Simulation summary

crystal, space group, theory, remark, top optical phonon [cm⁻¹]
TiV, "P4/nmm, No. 129", MEAM (force field), without LO-TO splitting, 356
Pd5Sc4Y, "P4/mmm, No. 123", PBEsol, without LO-TO splitting, 291
CaMg2Rh, Pnma, PBEsol, without LO-TO splitting, 301
CaN3Ti2, "Immm, No. 71", PET-MAD-S 1.6 (machine-learned potential), without LO-TO splitting, 614
Al4CoCu2, "R-3m, No. 166", PBEsol, without LO-TO splitting, 349
Sr3PdCu, P21/m, PBEsol, without LO-TO splitting, 157
CaCs2Se2, "Ibam, No. 72", PET-OMAD-S (machine-learned potential), without LO-TO splitting, 271
Ti4Ag3, I4/mmm, PET-OMat-S (machine-learned potential), without LO-TO splitting, 280
As2OS2, "P1, No. 1", SevenNet-0+D3(BJ) (machine-learned potential), without LO-TO splitting, 693
Sc2TiO5, Cmcm, SevenNet-0 (machine-learned potential), without LO-TO splitting, 756
AsPd8Zn2, "Immm, No. 71", PET-OMat-S (machine-learned potential), without LO-TO splitting, 277
ordered Sn0.5Ge0.25Si0.25, "P2_1/m, No. 11", SevenNet-0+D3(BJ) (machine-learned potential), without LO-TO splitting, 335
In5Pd6Zn, "C2/m, No. 12", MACE-MPA-0 (machine-learned potential), without LO-TO splitting, 165
AgAl4Cu2, "R-3m, No. 166", PET-OMAD-S (machine-learned potential), without LO-TO splitting, 312
C2Sn2Ta3Ti, "P3m1, No. 156", PBEsol, without LO-TO splitting, 679
AlIrRuZr, "F-43m, No. 216", PBEsol, without LO-TO splitting, 286
Mn2O8WZr, "Cmmm, No. 65", PBEsol, not the ground state; without LO-TO splitting, 767
AlRh5Ti4, "P4/mmm, No. 123", PBEsol, without LO-TO splitting, 348
Au4Cu2Sr3, "C2/m, No. 12", PET-OMat-S (machine-learned potential), without LO-TO splitting, 172
CdPb4S5, "I4, No. 79", PBEsol, without LO-TO splitting, 227
BiLa2SbSc2, "I4mm, No. 107", PBEsol, without LO-TO splitting, 221
ordered Cd0.2Hg0.8S0.2Te0.8, "Imm2, No. 44", PBEsol, without LO-TO splitting, 233
CaGeSeO6, P312, PBEsol, without LO-TO splitting, 712
MgPbSSe, "P-6m2, No. 187", PET-OMat-S (machine-learned potential), without LO-TO splitting, 338